Relaxed structures from a DFT study of Al on Ag's site at the 1/2⟨110⟩ edge dislocation in Ag (Fm-3m)

They can include metastable forms and reference structures, such as a clean host or a free molecule. Learned potentials proposed many of the starting structures, and made any amorphous part.

The defect in the dipole's cell (Ag743Al), relaxed in PBEsol with the first 500 atoms held:
744
Lattice="44.7243 0 0 0.0742 28.0606 2.4825 0 0 9.93" pbc="T T T"
Ag 2.851 1.278 0.74
Ag 5.831 1.37 0.713
Ag 8.823 1.406 0.7
Ag 11.834 1.407 0.698
Ag 14.84 1.382 0.706
Ag 21.371 8.113 0.733
Ag 38.652 0.923 0.821
Ag 41.619 1.02 0.801
Ag 44.594 1.149 0.772
Ag 2.205 8.219 0.763
Ag 18.615 8.267 0.823
Ag 4.942 8.344 0.886
Ag 15.89 8.344 0.969
Ag 7.666 8.354 1.034
Ag 10.408 8.318 1.119
Ag 13.159 8.323 1.093
Ag 7.291 3.689 1.427
Ag 10.323 3.689 1.405
Ag 13.361 3.683 1.412
Ag 16.388 3.652 1.448
Ag 1.283 3.509 1.516
Ag 19.396 3.549 1.497
Ag 4.277 3.631 1.471
Ag 28.517 10.221 1.529
Ag 31.339 10.193 1.513
Ag 34.165 10.188 1.512
Ag 36.99 10.206 1.524
Ag 39.812 10.262 1.542
Ag 34.188 3.17 1.587
Ag 37.128 3.201 1.586
Ag 40.073 3.27 1.574
Ag 43.03 3.377 1.551
Ag 25.702 10.288 1.553
Ag 22.903 10.407 1.585
Ag 42.62 10.367 1.566
Ag 0.684 10.513 1.605
Ag 20.121 10.562 1.635
Ag 39.712 17.345 1.584
Ag 3.462 10.659 1.667
Ag 6.243 10.733 1.748
Ag 17.342 10.686 1.708
Ag 42.49 17.479 1.653
Ag 0.55 17.631 1.697
Ag 3.353 17.748 1.724
Ag 6.171 17.817 1.743
Ag 14.646 17.824 1.748
Ag 9.02 10.729 1.817
Ag 11.79 10.718 1.832
Ag 14.562 10.723 1.789
Ag 8.997 17.844 1.758
Ag 11.822 17.844 1.761
Ag 8.808 5.973 2.09
Ag 11.844 5.965 2.076
Ag 14.892 5.957 2.115
Ag 17.975 5.896 2.209
Ag 5.738 5.956 2.161
Ag 41.464 5.625 2.344
Ag 23.972 5.651 2.331
Ag 44.409 5.737 2.311
Ag 21.005 5.773 2.288
Ag 2.676 5.865 2.253
Ag 38.246 19.675 2.345
Ag 29.819 5.511 2.363
Ag 32.726 5.492 2.366
Ag 35.631 5.503 2.367
Ag 38.542 5.545 2.361
Ag 26.904 5.562 2.354
Ag 35.565 12.558 2.35
Ag 38.371 12.588 2.378
Ag 41.173 12.672 2.41
Ag 43.964 12.809 2.443
Ag 7.437 27.154 2.445
Ag 10.408 27.176 2.444
Ag 13.383 27.163 2.445
Ag 2.026 12.96 2.481
Ag 18.78 12.996 2.5
Ag 4.818 13.067 2.527
Ag 40.976 19.775 2.482
Ag 40.269 26.726 2.541
Ag 43.249 26.849 2.509
Ag 1.503 26.981 2.479
Ag 4.472 27.089 2.455
Ag 7.614 13.105 2.576
Ag 10.404 13.104 2.605
Ag 13.193 13.098 2.594
Ag 15.985 13.076 2.55
Ag 43.745 19.926 2.555
Ag 1.839 20.052 2.575
Ag 4.688 20.14 2.578
Ag 7.549 20.188 2.581
Ag 10.413 20.203 2.584
Ag 13.275 20.193 2.583
Ag 37.287 26.649 2.564
Ag 1.36 1.215 3.238
Ag 4.34 1.331 3.207
Ag 7.325 1.394 3.187
Ag 10.328 1.41 3.181
Ag 13.339 1.399 3.183
Ag 16.335 1.353 3.197
Ag 31.307 7.837 3.17
Ag 34.17 7.833 3.171
Ag 25.595 7.933 3.179
Ag 28.447 7.867 3.174
Ag 37.033 7.854 3.174
Ag 39.893 7.911 3.177
Ag 22.768 8.042 3.195
Ag 42.737 8.008 3.181
Ag 0.821 8.142 3.21
Ag 36.953 14.933 3.188
Ag 39.749 14.986 3.238
Ag 37.169 0.891 3.308
Ag 40.134 0.966 3.295
Ag 43.105 1.082 3.269
Ag 19.987 8.192 3.252
Ag 3.578 8.291 3.299
Ag 42.539 15.107 3.282
Ag 0.601 15.26 3.319
Ag 17.251 8.322 3.375
Ag 6.304 8.363 3.445
Ag 3.395 15.386 3.351
Ag 6.198 15.457 3.383
Ag 9.004 15.478 3.409
Ag 11.808 15.476 3.415
Ag 14.612 15.46 3.395
Ag 0.195 22.325 3.434
Ag 3.134 22.431 3.405
Ag 6.052 22.502 3.391
Ag 8.961 22.537 3.387
Ag 11.866 22.54 3.388
Ag 14.774 22.515 3.392
Ag 14.527 8.338 3.522
Ag 41.941 22.197 3.485
Ag 9.034 8.334 3.572
Ag 11.785 8.315 3.603
Ag 38.895 22.092 3.571
Ag 5.781 3.67 3.93
Ag 8.806 3.692 3.894
Ag 11.843 3.686 3.887
Ag 14.876 3.675 3.91
Ag 41.549 3.32 4.047
Ag 44.516 3.442 4.017
Ag 2.778 3.575 3.977
Ag 17.894 3.609 3.955
Ag 27.108 10.249 4.022
Ag 29.928 10.204 4.002
Ag 32.752 10.188 3.993
Ag 35.578 10.193 3.999
Ag 38.402 10.228 4.015
Ag 24.3 10.341 4.05
Ag 41.218 10.309 4.035
Ag 38.321 17.31 4.025
Ag 35.658 3.181 4.069
Ag 38.599 3.23 4.064
Ag 44.016 10.436 4.065
Ag 21.511 10.482 4.09
Ag 2.073 10.59 4.115
Ag 41.101 17.405 4.104
Ag 18.733 10.634 4.151
Ag 4.852 10.708 4.189
Ag 15.952 10.715 4.233
Ag 43.88 17.557 4.16
Ag 1.949 17.695 4.195
Ag 4.76 17.789 4.216
Ag 7.584 17.835 4.234
Ag 10.41 17.846 4.244
Ag 13.234 17.837 4.239
Ag 43.327 24.556 4.23
Ag 1.575 24.684 4.197
Ag 4.529 24.784 4.176
Ag 7.472 24.844 4.168
Ag 10.412 24.866 4.168
Ag 13.353 24.854 4.169
Ag 7.633 10.738 4.27
Ag 10.406 10.721 4.314
Ag 13.175 10.72 4.3
Ag 40.337 24.427 4.273
Ag 16.433 5.937 4.64
Ag 7.278 5.972 4.6
Ag 10.327 5.968 4.559
Ag 13.363 5.963 4.571
Ag 19.499 5.839 4.736
Ag 4.199 5.92 4.693
Ag 28.363 5.532 4.842
Ag 31.273 5.498 4.847
Ag 34.178 5.494 4.849
Ag 37.086 5.52 4.848
Ag 25.441 5.602 4.827
Ag 40.001 5.581 4.837
Ag 22.495 5.708 4.795
Ag 42.932 5.678 4.812
Ag 1.173 5.801 4.769
Ag 34.163 12.555 4.823
Ag 36.968 12.568 4.845
Ag 39.773 12.623 4.877
Ag 42.57 12.736 4.909
Ag 0.633 12.886 4.944
Ag 39.609 19.711 4.902
Ag 2.988 27.04 4.948
Ag 5.954 27.127 4.931
Ag 14.869 27.143 4.93
Ag 8.922 27.17 4.926
Ag 11.896 27.174 4.927
Ag 3.421 13.022 4.986
Ag 17.383 13.045 5.007
Ag 6.216 13.094 5.035
Ag 42.354 19.851 5.01
Ag 38.779 26.68 5.037
Ag 41.759 26.784 5.008
Ag 44.739 26.916 4.976
Ag 9.01 13.107 5.078
Ag 11.798 13.101 5.087
Ag 14.588 13.092 5.058
Ag 0.425 19.994 5.052
Ag 3.261 20.101 5.06
Ag 6.118 20.168 5.062
Ag 8.981 20.199 5.065
Ag 11.844 20.201 5.067
Ag 14.705 20.178 5.064
Ag 44.594 1.149 5.736
Ag 2.851 1.278 5.705
Ag 5.831 1.37 5.678
Ag 8.823 1.406 5.665
Ag 11.834 1.407 5.663
Ag 14.84 1.382 5.671
Ag 29.877 7.848 5.654
Ag 32.739 7.832 5.652
Ag 35.602 7.84 5.655
Ag 27.019 7.895 5.659
Ag 38.464 7.878 5.658
Ag 24.177 7.982 5.667
Ag 41.318 7.954 5.66
Ag 21.371 8.113 5.698
Ag 44.147 8.07 5.673
Ag 2.206 8.219 5.728
Ag 38.352 14.95 5.695
Ag 41.145 15.039 5.744
Ag 38.651 0.923 5.786
Ag 41.619 1.02 5.766
Ag 18.615 8.267 5.788
Ag 43.932 15.184 5.784
Ag 1.997 15.329 5.818
Ag 4.796 15.429 5.849
Ag 4.942 8.344 5.851
Ag 15.89 8.344 5.934
Ag 16.013 15.44 5.86
Ag 7.601 15.472 5.88
Ag 10.407 15.479 5.898
Ag 13.21 15.471 5.89
Ag 43.437 22.262 5.939
Ag 1.668 22.382 5.9
Ag 4.594 22.471 5.879
Ag 7.507 22.523 5.871
Ag 10.414 22.542 5.87
Ag 13.32 22.531 5.872
Ag 7.666 8.354 5.999
Ag 40.428 22.137 6.005
Ag 10.408 8.318 6.084
Ag 13.159 8.323 6.058
Ag 4.277 3.631 6.436
Ag 7.291 3.689 6.392
Ag 10.324 3.689 6.37
Ag 13.361 3.683 6.378
Ag 16.388 3.652 6.413
Ag 40.073 3.27 6.54
Ag 43.03 3.377 6.516
Ag 1.283 3.509 6.481
Ag 19.396 3.549 6.462
Ag 28.517 10.221 6.494
Ag 31.34 10.193 6.478
Ag 34.165 10.188 6.477
Ag 36.99 10.206 6.489
Ag 25.702 10.289 6.518
Ag 39.812 10.262 6.507
Ag 42.62 10.367 6.531
Ag 39.712 17.345 6.549
Ag 34.188 3.17 6.552
Ag 37.128 3.201 6.55
Ag 22.903 10.407 6.55
Ag 0.684 10.512 6.57
Ag 20.121 10.562 6.6
Ag 3.462 10.659 6.632
Ag 42.49 17.479 6.618
Ag 8.942 24.859 6.65
Ag 6.243 10.733 6.713
Ag 17.343 10.687 6.673
Ag 0.55 17.631 6.662
Ag 3.353 17.748 6.689
Ag 6.171 17.817 6.708
Ag 8.997 17.844 6.723
Ag 11.822 17.844 6.725
Ag 14.646 17.824 6.713
Ag 41.834 24.489 6.733
Ag 0.092 24.622 6.695
Ag 3.054 24.738 6.667
Ag 6.001 24.819 6.653
Ag 14.825 24.834 6.654
Ag 11.883 24.864 6.651
Ag 9.02 10.73 6.781
Ag 11.79 10.718 6.797
Ag 14.563 10.723 6.754
Ag 38.835 24.379 6.779
Ag 11.843 5.965 7.041
Ag 5.738 5.956 7.126
Ag 8.807 5.973 7.055
Ag 14.893 5.957 7.08
Ag 2.676 5.865 7.218
Ag 17.974 5.896 7.174
Ag 29.819 5.511 7.328
Ag 32.726 5.492 7.331
Ag 35.631 5.503 7.332
Ag 38.542 5.546 7.326
Ag 26.904 5.562 7.319
Ag 41.464 5.625 7.309
Ag 23.972 5.651 7.296
Ag 44.409 5.737 7.276
Ag 21.005 5.773 7.252
Ag 35.565 12.558 7.314
Ag 38.371 12.589 7.343
Ag 38.246 19.675 7.31
Ag 41.173 12.673 7.375
Ag 43.964 12.809 7.408
Ag 2.026 12.96 7.446
Ag 40.976 19.775 7.447
Ag 1.503 26.981 7.444
Ag 4.472 27.089 7.42
Ag 7.437 27.154 7.41
Ag 10.408 27.176 7.409
Ag 13.383 27.163 7.411
Ag 18.78 12.996 7.465
Ag 4.818 13.067 7.492
Ag 7.614 13.105 7.541
Ag 15.985 13.076 7.515
Ag 43.745 19.926 7.52
Ag 1.839 20.052 7.54
Ag 4.688 20.14 7.543
Ag 7.549 20.188 7.546
Ag 10.413 20.203 7.549
Ag 13.275 20.193 7.548
Ag 37.287 26.649 7.529
Ag 40.269 26.726 7.506
Ag 43.249 26.849 7.474
Ag 10.404 13.104 7.57
Ag 13.192 13.098 7.559
Ag 10.327 1.41 8.146
Ag 13.339 1.398 8.148
Ag 31.307 7.837 8.135
Ag 34.17 7.833 8.136
Ag 25.595 7.933 8.144
Ag 28.447 7.867 8.139
Ag 37.033 7.854 8.139
Ag 39.893 7.911 8.141
Ag 42.737 8.008 8.146
Ag 43.105 1.082 8.234
Ag 1.36 1.215 8.203
Ag 4.34 1.331 8.172
Ag 7.325 1.394 8.152
Ag 16.335 1.353 8.162
Ag 22.768 8.043 8.16
Ag 0.821 8.142 8.175
Ag 19.987 8.192 8.217
Ag 36.954 14.932 8.153
Ag 39.749 14.986 8.203
Ag 42.539 15.107 8.247
Ag 37.169 0.891 8.273
Ag 40.134 0.966 8.26
Ag 3.578 8.291 8.264
Ag 17.251 8.322 8.34
Ag 0.601 15.26 8.284
Ag 3.395 15.386 8.316
Ag 6.198 15.457 8.348
Ag 6.304 8.363 8.41
Ag 9.004 15.478 8.374
Ag 11.808 15.476 8.38
Ag 14.612 15.46 8.36
Ag 41.941 22.198 8.45
Ag 0.196 22.325 8.399
Ag 3.134 22.43 8.37
Ag 6.052 22.502 8.356
Ag 8.961 22.537 8.352
Ag 11.866 22.54 8.353
Ag 14.774 22.515 8.357
Ag 9.034 8.333 8.537
Ag 14.527 8.338 8.487
Ag 38.895 22.092 8.536
Ag 11.785 8.315 8.568
Ag 2.778 3.575 8.942
Ag 17.894 3.609 8.92
Ag 5.782 3.67 8.895
Ag 8.805 3.692 8.86
Ag 11.843 3.686 8.852
Ag 14.877 3.675 8.874
Ag 35.658 3.181 9.034
Ag 38.599 3.23 9.029
Ag 41.55 3.319 9.012
Ag 44.516 3.442 8.982
Ag 27.108 10.249 8.987
Ag 29.928 10.204 8.967
Ag 32.752 10.188 8.958
Ag 35.578 10.193 8.964
Ag 38.402 10.228 8.98
Ag 24.3 10.341 9.015
Ag 41.218 10.309 9
Ag 44.016 10.436 9.03
Ag 38.321 17.309 8.989
Ag 21.51 10.483 9.055
Ag 2.073 10.59 9.08
Ag 18.732 10.634 9.116
Ag 41.101 17.405 9.068
Ag 43.88 17.557 9.124
Ag 4.529 24.783 9.141
Ag 7.472 24.844 9.133
Ag 10.413 24.866 9.133
Ag 13.353 24.854 9.134
Ag 4.852 10.708 9.154
Ag 7.633 10.737 9.235
Ag 15.952 10.715 9.198
Ag 1.949 17.695 9.159
Ag 4.761 17.789 9.18
Ag 7.584 17.835 9.198
Ag 10.41 17.847 9.208
Ag 13.234 17.837 9.203
Ag 40.337 24.427 9.238
Ag 43.327 24.556 9.195
Ag 1.575 24.684 9.162
Ag 10.405 10.721 9.279
Ag 13.175 10.721 9.265
Ag 10.328 5.968 9.524
Ag 13.363 5.963 9.535
Ag 16.434 5.937 9.606
Ag 7.278 5.973 9.566
Ag 1.173 5.801 9.734
Ag 19.5 5.839 9.701
Ag 4.199 5.92 9.658
Ag 28.363 5.532 9.807
Ag 31.273 5.498 9.812
Ag 34.178 5.494 9.814
Ag 37.086 5.52 9.813
Ag 25.441 5.602 9.792
Ag 40.001 5.581 9.802
Ag 22.495 5.708 9.76
Ag 42.932 5.678 9.777
Ag 34.163 12.555 9.788
Ag 36.968 12.568 9.81
Ag 39.773 12.623 9.842
Ag 42.57 12.736 9.874
Ag 0.633 12.886 9.909
Ag 39.609 19.711 9.866
Ag 44.739 26.916 9.94
Ag 2.988 27.04 9.912
Ag 5.954 27.127 9.895
Ag 14.869 27.143 9.894
Ag 8.921 27.17 9.89
Ag 11.896 27.174 9.892
Ag 3.421 13.022 9.951
Ag 17.383 13.045 9.972
Ag 6.216 13.094 10
Ag 9.01 13.106 10.043
Ag 14.588 13.092 10.023
Ag 42.354 19.851 9.974
Ag 0.425 19.994 10.016
Ag 3.261 20.101 10.024
Ag 6.118 20.168 10.026
Ag 8.981 20.199 10.029
Ag 11.844 20.201 10.031
Ag 14.705 20.178 10.028
Ag 38.779 26.68 10.001
Ag 41.759 26.784 9.972
Ag 11.798 13.101 10.052
Ag 29.877 7.848 10.619
Ag 32.739 7.832 10.617
Ag 35.602 7.84 10.62
Ag 27.019 7.895 10.624
Ag 38.464 7.878 10.623
Ag 24.177 7.982 10.632
Ag 41.318 7.954 10.625
Ag 44.147 8.07 10.638
Ag 38.352 14.95 10.66
Ag 41.145 15.039 10.708
Ag 43.932 15.184 10.748
Ag 1.997 15.329 10.782
Ag 4.796 15.429 10.813
Ag 16.014 15.439 10.824
Ag 7.601 15.472 10.844
Ag 4.595 22.471 10.843
Ag 7.507 22.523 10.835
Ag 10.414 22.542 10.834
Ag 13.32 22.531 10.836
Ag 10.406 15.479 10.862
Ag 13.21 15.471 10.854
Ag 43.437 22.262 10.903
Ag 1.668 22.382 10.864
Ag 40.428 22.137 10.969
Ag 3.054 24.739 11.631
Ag 6.002 24.819 11.617
Ag 14.825 24.834 11.618
Ag 8.943 24.859 11.614
Ag 11.883 24.864 11.615
Ag 38.835 24.379 11.743
Ag 41.834 24.489 11.697
Ag 0.092 24.622 11.659
Ag 17.829 1.309 0.728
Ag 26.768 0.944 0.817
Ag 29.735 0.88 0.826
Ag 32.714 0.86 0.83
Ag 35.687 0.871 0.828
Ag 23.797 1.049 0.794
Ag 20.815 1.185 0.762
Ag 22.386 3.411 1.54
Ag 28.304 3.215 1.583
Ag 31.246 3.174 1.586
Ag 25.353 3.294 1.568
Ag 25.834 17.385 1.586
Ag 23.05 17.505 1.648
Ag 20.266 17.662 1.694
Ag 17.463 17.768 1.724
Ag 32.77 19.718 2.149
Ag 30.02 19.701 2.204
Ag 35.519 19.69 2.205
Ag 32.761 12.555 2.338
Ag 27.155 12.614 2.384
Ag 29.956 12.571 2.352
Ag 24.358 12.708 2.421
Ag 27.276 19.775 2.36
Ag 21.569 12.852 2.458
Ag 24.545 19.785 2.467
Ag 21.792 19.957 2.548
Ag 25.293 26.748 2.536
Ag 22.311 26.881 2.503
Ag 19.329 27.013 2.471
Ag 16.356 27.111 2.451
Ag 18.98 20.08 2.572
Ag 16.134 20.156 2.579
Ag 31.281 26.635 2.576
Ag 34.29 26.625 2.574
Ag 28.275 26.661 2.562
Ag 19.322 1.251 3.227
Ag 31.373 14.933 3.153
Ag 34.161 14.928 3.152
Ag 25.788 15.019 3.242
Ag 28.58 14.956 3.19
Ag 28.252 0.904 3.305
Ag 31.22 0.861 3.308
Ag 34.2 0.859 3.311
Ag 25.285 0.99 3.289
Ag 22.309 1.114 3.26
Ag 23.001 15.145 3.288
Ag 20.211 15.296 3.323
Ag 17.415 15.407 3.359
Ag 20.637 22.357 3.434
Ag 17.695 22.456 3.404
Ag 23.621 22.22 3.488
Al 26.67 22.143 3.577
Ag 29.748 22.065 3.661
Ag 32.779 22.067 3.68
Ag 35.818 22.059 3.653
Ag 32.771 17.314 3.92
Ag 35.542 17.299 3.949
Ag 23.872 3.348 4.038
Ag 20.894 3.48 4.002
Ag 27.218 17.349 4.022
Ag 30 17.308 3.95
Ag 26.83 3.249 4.059
Ag 29.775 3.189 4.067
Ag 32.716 3.167 4.068
Ag 24.445 17.445 4.106
Ag 21.663 17.59 4.157
Ag 18.868 17.723 4.193
Ag 16.056 17.802 4.219
Ag 22.234 24.585 4.226
Ag 19.257 24.715 4.192
Ag 16.299 24.805 4.175
Ag 28.208 24.33 4.303
Ag 34.299 24.343 4.347
Ag 25.24 24.424 4.258
Ag 37.328 24.351 4.319
Ag 31.262 24.348 4.35
Ag 31.4 19.714 4.646
Ag 34.15 19.709 4.646
Ag 28.555 12.585 4.849
Ag 31.359 12.56 4.825
Ag 28.671 19.675 4.755
Ag 36.886 19.672 4.752
Ag 25.755 12.653 4.885
Ag 22.963 12.776 4.922
Ag 25.946 19.8 4.869
Ag 17.842 27.068 4.942
Ag 20.175 12.929 4.96
Ag 23.186 19.876 5.006
Ag 20.395 20.025 5.047
Ag 29.763 26.63 5.045
Ag 26.784 26.695 5.029
Ag 23.81 26.805 4.999
Ag 20.82 26.949 4.969
Ag 17.56 20.124 5.059
Ag 32.783 26.624 5.058
Ag 35.791 26.631 5.053
Ag 32.767 14.931 5.63
Ag 35.556 14.927 5.649
Ag 20.815 1.185 5.726
Ag 17.829 1.309 5.693
Ag 29.977 14.938 5.651
Ag 27.184 14.978 5.696
Ag 24.394 15.076 5.748
Ag 26.769 0.944 5.783
Ag 29.739 0.883 5.792
Ag 32.71 0.856 5.792
Ag 35.685 0.87 5.793
Ag 23.796 1.051 5.76
Ag 21.606 15.222 5.788
Ag 18.814 15.359 5.823
Ag 22.126 22.294 5.941
Ag 19.164 22.411 5.9
Ag 16.234 22.49 5.879
Ag 25.152 22.182 5.994
Ag 28.178 22.078 6.082
Ag 37.353 22.066 6.1
Ag 31.257 22.068 6.159
Ag 34.293 22.062 6.156
Ag 31.384 17.315 6.412
Ag 34.155 17.309 6.41
Ag 28.304 3.214 6.547
Ag 25.353 3.293 6.533
Ag 22.386 3.412 6.505
Ag 28.611 17.312 6.467
Ag 36.93 17.296 6.466
Ag 25.832 17.388 6.54
Ag 31.247 3.175 6.551
Ag 23.054 17.513 6.617
Ag 20.268 17.664 6.659
Ag 17.464 17.769 6.689
Ag 23.729 24.52 6.728
Ag 20.74 24.654 6.689
Ag 17.776 24.765 6.664
Ag 29.735 24.347 6.812
Ag 32.78 24.344 6.833
Ag 35.815 24.341 6.819
Ag 26.731 24.413 6.792
Ag 32.772 19.718 7.115
Ag 30.023 19.703 7.174
Ag 35.52 19.69 7.171
Ag 27.155 12.613 7.349
Ag 29.957 12.569 7.318
Ag 32.761 12.557 7.304
Ag 27.296 19.697 7.305
Ag 24.358 12.708 7.386
Ag 21.569 12.852 7.423
Ag 24.57 19.813 7.431
Ag 19.329 27.014 7.436
Ag 16.355 27.111 7.416
Ag 21.8 19.959 7.515
Ag 18.982 20.08 7.536
Ag 16.134 20.156 7.544
Ag 31.272 26.627 7.533
Ag 34.288 26.624 7.539
Ag 28.281 26.668 7.528
Ag 25.293 26.754 7.502
Ag 22.311 26.882 7.466
Ag 31.371 14.936 8.12
Ag 34.161 14.929 8.117
Ag 22.307 1.116 8.227
Ag 19.322 1.251 8.192
Ag 25.789 15.018 8.204
Ag 28.581 14.951 8.155
Ag 28.252 0.906 8.272
Ag 31.225 0.867 8.276
Ag 34.2 0.86 8.275
Ag 25.284 0.991 8.256
Ag 22.999 15.143 8.251
Ag 20.211 15.296 8.288
Ag 17.414 15.406 8.323
Ag 20.638 22.356 8.399
Ag 17.695 22.455 8.369
Ag 26.673 22.114 8.55
Ag 23.631 22.231 8.454
Ag 29.729 22.075 8.621
Ag 32.776 22.067 8.644
Ag 35.818 22.059 8.618
Ag 29.996 17.317 8.918
Ag 32.768 17.316 8.886
Ag 35.541 17.3 8.914
Ag 26.83 3.25 9.024
Ag 29.775 3.191 9.032
Ag 32.718 3.169 9.034
Ag 23.872 3.349 9.003
Ag 20.893 3.48 8.967
Ag 27.221 17.335 8.988
Ag 24.442 17.437 9.064
Ag 21.662 17.591 9.122
Ag 16.299 24.805 9.14
Ag 18.867 17.722 9.157
Ag 16.055 17.801 9.184
Ag 25.226 24.451 9.241
Ag 22.231 24.586 9.187
Ag 19.256 24.714 9.158
Ag 31.261 24.348 9.306
Ag 34.298 24.342 9.313
Ag 28.237 24.373 9.29
Ag 37.328 24.351 9.283
Ag 31.392 19.717 9.611
Ag 34.146 19.709 9.611
Ag 28.65 19.705 9.721
Ag 36.884 19.672 9.717
Ag 28.555 12.587 9.816
Ag 31.358 12.562 9.79
Ag 25.756 12.654 9.85
Ag 22.963 12.775 9.887
Ag 20.174 12.928 9.925
Ag 25.929 19.731 9.857
Ag 20.819 26.95 9.933
Ag 17.841 27.068 9.907
Ag 23.187 19.882 9.963
Ag 20.393 20.023 10.011
Ag 17.56 20.123 10.023
Ag 29.777 26.647 10.017
Ag 32.781 26.624 10.021
Ag 35.79 26.631 10.017
Ag 26.784 26.699 10.001
Ag 23.802 26.813 9.966
Ag 29.975 14.946 10.617
Ag 32.766 14.931 10.595
Ag 35.556 14.927 10.614
Ag 27.185 14.981 10.664
Ag 24.395 15.075 10.712
Ag 21.605 15.219 10.752
Ag 18.814 15.359 10.788
Ag 16.234 22.49 10.844
Ag 22.125 22.292 10.904
Ag 19.163 22.41 10.863
Ag 25.157 22.157 11.002
Ag 28.208 22.106 11.1
Ag 31.263 22.069 11.121
Ag 34.294 22.063 11.119
Ag 37.354 22.066 11.065
Ag 28.602 17.338 11.437
Ag 31.383 17.315 11.376
Ag 34.154 17.308 11.375
Ag 36.93 17.296 11.43
Ag 17.775 24.765 11.629
Ag 23.718 24.516 11.689
Ag 20.741 24.653 11.654
Ag 32.782 24.347 11.798
Ag 35.816 24.341 11.784
Ag 26.722 24.39 11.753
Ag 29.764 24.365 11.784
